Simulation summary

We ran PET-OMAD-S (machine-learned potential) on Hf2Ga in I4/mmm and found that its elastic constant C44 is 87.74 GPa, its Poisson's ratio (Hill average) is 0.357, its longitudinal speed of sound in a polycrystal is 3.584 km/s, its transverse speed of sound in a polycrystal is 1.689 km/s and its elastic Debye temperature is 210.6 K. We ran MACE-MPA-0 (machine-learned potential) on ZrFeNiSi₂ in I-4m2, #119 and found that its volume is 14 Å³/atom.